crystal & symmetry & functional & crystal lattice energy calculated with CCSD(T) [kJ/mol] \\
\hline
carbon monoxide (CO) & Pnma, no. 62 & CCSD(T) on pairs of molecules (with Hartree-Fock, MP2 and D4 for the rest) & 8.6 \\